face-centered cubic Cu, Co substitutional, 1 out of 27; GGA-PBE; lattice constant a 3.631 Å; mean distance from the doped site to its 12 nearest neighbours 2.555 Å; change in volume per atom -0.313 %
Ge2Si (P3m1), As substituting for Ge (next to 3 Ge and 1 Si), under +4.5% of biaxial strain in the (0001) plane ({111} on the underlying cubic axes), 25% As; GGA-PBEsol; lattice constant a 4.138 Å; lattice constant c 9.277 Å; mean distance from the doped site to its 4 nearest neighbours 2.473 Å; change in volume per atom -2.503 %